{"formula": "MgBe5S2Te4", "sg": "P3m1", "case": "-1.5% uniaxial strain along [0001]", "xc": "HSE06 hybrid DFT", "avg. transverse strain ε_T [%]": 0.316}
{"formula": "CuYBaS3", "sg": "Cmcm, No. 63", "case": "shear strain of +1.12% between the [001] and [010] directions", "xc": "r²SCAN+D3(BJ)", "E_strained − E_unstrained [meV per atom]": 0.142, "shear stress component [GPa]": 0.180}
{"formula": "Rb3CsHFBr2", "sg": "Pm, No. 6", "xc": "r²SCAN+D3(BJ)", "remark": "doubtful: it includes the strain energy of another functional's geometry", "mixing enthalpy with respect to P2/m Rb4HFBr2 and P2/m Cs4HFBr2 [meV per atom]": 2.550}
{"formula": "Ga4N2AsSb", "sg": "Pmm2, No. 25", "xc": "DFT-LDA", "calculated VBM–CBM gap [eV]": 0.00}